{"compound": "hexagonal BaGe2Mn3", "space_group": "P63/mmc, no. 194", "method": "r2SCAN meta-GGA", "elastic shear modulus [GPa]": 32.0, "elastic modulus [GPa]": 81.1, "Poisson's coefficient ν": 0.27, "ρ_calc [g/cm³]": 5.77, "inverse volume compressibility [GPa]": 57.2, "universal anisotropy index A^U": 0.25}
{"compound": "hexagonal Cd2Tb", "space_group": "P6/mmm, no. 191", "method": "r2SCAN meta-GGA", "local magnetic moment on Tb excluding 4f moments [μB]": 0.10}
{"compound": "tetragonal As2Ni2Y", "space_group": "P4/nmm, no. 129", "method": "r2SCAN meta-GGA", "NN Ni–As separation [angstrom]": 2.32, "NN Y–Ni separation [angstrom]": 3.09}
{"compound": "trigonal Br6CsPuY", "space_group": "P-31c, no. 163", "method": "r²SCAN+U", "saturation magnetisation μ_0M_s [T]": 0.18}